Calculated properties

Task: estimate the r2SCAN result for a (101) slab of ordered CoGa₀.₈Al₀.₂ in P4/mmm (11.1 Å film) (remark: doubtful).
Answer: nearest-neighbor distance averaged over all atoms 2.436 angstrom, slab thickness between the outermost nuclei 10.61 angstrom and minimum nearest-neighbour distance 2.379 angstrom

Q: What does B3LYP give for YbLuO₂Cl₂ in P2/m (remark: 4f levels left out)?
A: The computed band gap is 6.39 eV.

Q: What does PBEsol give for the Co-Ag-Cu compound CoAgCu in C2/m?
A: The DOS near EF (about ±0.4 eV) is 0.807 states/eV per atom, the spin polarization P close to the Fermi level is -55.22 % and the largest on-site spin moment is 1.623 μ_B.

Q: What does HSE06 give for a (100) slab of Mg₂Zn₃S₄Se in I4̄m2 (5.8 Å film)?
A: The computed band gap is 3.24 eV.

Q: What does rVV10 give for a neutral antimony-on-selenium antisite defect (Sb(Se)) in Sb₆S₂Se₂Te₅ in P1̄ (30-atom cell)?
A: The mean outward NN displacement Δr around the defect is 0.022 angstrom and the maximum host-atom displacement Δr_max is 0.379 angstrom.

Task: estimate the PBEsol result for a (101̄0) slab of Rh-Cu compound RhCu₅ in R32 (7.6 Å film).
Answer: specific surface energy 2.05 J/m²

Task: estimate the HSE12s result for a neutral hydrogen-site vacancy (V(H)) (6-fold site) in a sheet of LaH₂Cl (72-atom cell).
Answer: ionization energy 4.98 eV

Task: estimate the rVV10 result for a nitrogen-for-sulfur substitution (N(S)) (site 1 of 6) in tantalum tungsten sulfide (TaW₂S₆) in Cm (1 in 30) (remark: doubtful: the average over energy may be far from the value at the Fermi level itself, and can even change the other way).
Answer: DOS near EF (about ±0.4 eV) 0.334 states/eV per atom

Q: What does HSE06 give for sodium lithium ruthenium oxide (Na₂Li₂RuO₄) in C2/m (remark: not the ground state)?
A: The computed largest gap near EF is 2.257 eV, the computed occupied-unoccupied gap is 2.257 eV and the largest on-site spin moment is 1.326 μ_B.

Q: What does rVV10 give for HfZr2SnSe8 in P-3m1?
A: The computed largest gap near EF is 0.220 eV and the computed occupied-unoccupied gap is 0.220 eV.

Task: estimate the HSE12s result for Li₂TlAsI₆ in R3̄.
Answer: computed Eg (direct) 2.610 eV and hole eff. mass (directional harmonic avg.) 0.521 mₑ

Q: What does SevenNet-l3i5 (machine-learned potential) give for Rb6Zn3PTe5 in P-1 (close pair)?
A: The defect pairing energy (negative when pairing is favourable) is -0.790 eV.

Task: estimate the r2SCAN+SOC result for the Ag-Ga-Sn compound Ag₉Ga₂Sn₁₆ in Cm (close pair).
Answer: DOS near EF (about ±0.4 eV) 0.376 states/eV per atom

Q: What does r2SCAN+SOC give for a (110) slab of Pt-Pd-In compound Pt₂Pd₄In in C2/m (10.7 Å film) (remark: doubtful: it includes the strain energy of another functional's geometry)?
A: The specific surface energy is 1.78 J/m².

Task: estimate the r2SCAN result for strontium rhodium arsenide (SrRh₂As₂) in I4/mmm.
Answer: DOS near EF (about ±0.4 eV) 0.671 states/eV per atom

Task: estimate the r2SCAN result for a nickel-for-cobalt substitution (Ni(Co)) in Co-Au-Sn compound Co₂AuSn₄ in R3̄m (1 in 8).
Answer: substitutional energy -0.72 eV